- half-Heusler TiPtSn (F-43m): Boltzmann equation in r²SCAN r2SCAN BTE coherent share of κ$_{lat}$ at 300 K 0.00 %, κ$_{L}$,max/κ$_{L}$,min at 300 K (r2SCAN, BTE) 1.00, minimum principal component of κ$_{ph}$(300 K) from the BTE at the r²SCAN level 18.55 W/(m K), ⟨Γ/ω⟩ (phonon BTE, r2SCAN, 300 K) 0.60 %, average lattice thermal conductivity at 300 K (r2SCAN) 18.55 W/(m K)
- Hf$_{7}$O$_{16}$Zr (P1): Boltzmann equation in r²SCAN r2SCAN BTE coherent share of κ$_{lat}$ at 300 K 6.85 %, κ$_{L}$,max/κ$_{L}$,min at 300 K (r2SCAN, BTE) 1.22, lattice thermal conductivity along the least conductive direction at 300 K (r2SCAN) 8.20 W/(m K), ⟨Γ/ω⟩ (phonon BTE, r2SCAN, 300 K) 1.73 %, lattice thermal conductivity (κ$_{xx}$ + κ$_{yy}$ + κ$_{zz}$)/3 at 300 K (r2SCAN, BTE) 9.13 W/(m K)
- As$_{2}$BaCa$_{2}$O$_{8}$ (R$\bar{3}$): Boltzmann equation in r²SCAN r2SCAN BTE coherent share of κ$_{lat}$ at 300 K 18.83 %, κ$_{L}$,max/κ$_{L}$,min at 300 K (r2SCAN, BTE) 1.17, lattice thermal conductivity along the least conductive direction at 300 K (r2SCAN) 1.88 W/(m K), ⟨Γ/ω⟩ (phonon BTE, r2SCAN, 300 K) 3.36 %, lattice thermal conductivity (κ$_{xx}$ + κ$_{yy}$ + κ$_{zz}$)/3 at 300 K (r2SCAN, BTE) 1.99 W/(m K)
- AgInTe$_{4}$Zn$_{2}$ (I$\bar{4}$2m): Boltzmann equation in r²SCAN+rVV10 r2SCAN BTE coherent share of κ$_{lat}$ at 300 K 2.38 %, κ$_{L}$,max/κ$_{L}$,min at 300 K (r2SCAN, BTE) 1.12, minimum principal component of κ$_{ph}$(300 K) from the BTE at the r²SCAN level 3.37 W/(m K), ⟨Γ/ω⟩ (phonon BTE, r2SCAN, 300 K) 1.80 %, average lattice thermal conductivity at 300 K (r2SCAN+rVV10) 3.65 W/(m K)